## RuSi (Pm-3m), vacancy-assisted K migration, substitutional on the Ru site, paired with V_Ru
PBEsol on r²SCAN geometries results
remark: not checked against measurements; an upper bound; activation energies built on it missed their lab check
migration barrier in all three dimensions: 3.41 eV
highest saddle-point energy for solute jumps, relative to the most stable solute–vacancy pair: 0.14 eV

## diffusion of the pair of substitutional O and a vacancy on N sites along the (10-12) twin boundary in WC-type TaN
r²SCAN results
remark: not checked against measurements
Em along [10-1-1]: 5.01 eV

## W₂C (P-31m), vacancy-assisted Ga migration, substitutional on the W site, paired with V_W
PBEsol on r²SCAN geometries results
remark: not checked against measurements; activation energies built on it missed their lab check
Em along [001]: 3.11 eV
upper bound on the migration barrier for three-dimensional diffusion: 3.64 eV
highest saddle-point energy for solute jumps, relative to the most stable solute–vacancy pair: 2.86 eV

## TiSi₂ (Fddd), interstitial Re (Reᵢ) diffusion, cell setting with a < b < c
PBEsol on r²SCAN geometries results
remark: not checked against measurements
Em along [1-10]: 1.05 eV
migration barrier in all three dimensions: 1.08 eV
formation energy of the highest transition state for Re migration, referenced to bulk Re: 4.16 eV
ΔE (true interstitial − most stable form, on a host atom's site): 0.24 eV
interstitial migration energy Em along a path that never takes a substitutional site: 0.83 eV

## V₂AlC (P6₃/mmc), vacancy-assisted Zr migration, substitutional on the Al site, paired with V_Al
optB86b-vdW on r²SCAN geometries results
remark: not checked against measurements; an upper bound; activation energies built on it missed their lab check
barrier to migration parallel to the (001) plane: 0.82 eV
highest saddle-point energy for solute jumps, relative to the most stable solute–vacancy pair: 0.69 eV

## W (Pm-3n), vacancy-assisted Pt migration, substitutional on the W site, paired with V_W
PBEsol on r²SCAN geometries results
remark: not checked against measurements
migration barrier in all three dimensions: 3.50 eV
highest saddle-point energy for solute jumps, relative to the most stable solute–vacancy pair: 2.95 eV
Eb(solute–vacancy), with Eb > 0 for attraction: 0.38 eV

## diffusion of the pair of substitutional Mo and a vacancy on Ni sites in bulk MnP-type NiSi
GGA-PBEsol results
remark: not checked against measurements
migration energy barrier: 2.11 eV

## IrAl (Pm-3m), Ni migration by the vacancy mechanism, on Ir's site, paired with a vacancy of Ir
RPBE on r²SCAN geometries results
remark: not checked against measurements; an upper bound; activation energies built on it missed their lab check
migration barrier in all three dimensions: 4.07 eV
highest saddle-point energy for solute jumps, relative to the most stable solute–vacancy pair: 2.33 eV

## Ti2CN (I41/amd), Ir migration by the vacancy mechanism, an ordered alloy, on Ti's site, paired with a vacancy of Ti
PBEsol on r²SCAN geometries results
remark: not checked against measurements; activation energies built on it missed their lab check
migration barrier in all three dimensions: 4.28 eV
highest saddle-point energy for solute jumps, relative to the most stable solute–vacancy pair: 2.96 eV

## diffusion of the interstitial C along the Σ7 (321)[-111] symmetric tilt grain boundary in CsCl-type RuAl
r²SCAN results
remark: not checked against measurements
Em along [-111]: 1.64 eV
Em along [1-45]: 2.32 eV
migration barrier along the easiest direction, referenced to bulk: -0.08 eV
migration barrier in the easiest direction minus the bulk's, plus the segregation energy: -1.25 eV

## Ti2AlN (P63/mmc), Mg migration by the interstitial mechanism
RPBE on r²SCAN geometries results
remark: not checked against measurements; a structure wasn't relaxed in its final electronic state
barrier to migration parallel to the (001) plane: 0.36 eV
upper bound on the migration barrier for three-dimensional diffusion: 7.10 eV
formation energy of the highest transition state for Mg migration, referenced to bulk Mg: 3.52 eV

## diffusion of the pair of substitutional Si and a vacancy on Al sites along the Σ5 (310)[001] symmetric tilt grain boundary in θ-CuAl2
GGA-PBEsol results
remark: not checked against measurements
Em along [001]: 1.36 eV
Em along [1-30]: 1.81 eV
migration barrier along the easiest direction, referenced to bulk: 0.59 eV
migration barrier in the easiest direction minus the bulk's, plus the segregation energy: -0.49 eV

## diffusion of the pair of substitutional B and a vacancy on Si sites along the coincidence interface of Si-terminated NiSi2(111) with Ti-terminated TiN(111), 7:12 supercell match, relative rotation 10.9°, with the strain (-2.8% and -2.8%) applied to TiN
RPBE results
remark: the same calculation in r2SCAN missed its lab check; an idealized interface; a path might leave an antisite behind
Em along [-101]: 1.55 eV
Em along [1-21]: 1.55 eV
migration barrier along the easiest direction, referenced to bulk: 0.22 eV
migration barrier in the easiest direction minus the bulk's, plus the segregation energy: -0.64 eV